We ran HSE06 on r2SCAN geometries on an O atom (bonded to 1 Ga and 2 Zn; 3.93 Å from the defect) at interstitial H (charge -1; as H on metal; nearest metals Zn at 1.7 Å, Zn at 1.7 Å, Ga at 2.8 Å, Zn at 3.4 Å and Ga at 3.5 Å) in non-crystalline InGaZnO₄ (remark: such values missed their lab check; a learned potential made the glass; usually not the lowest form at this charge; includes a lasting rearrangement of the glass) and found that its quadrupole coupling C_Q of ¹⁷O is 4.65 MHz.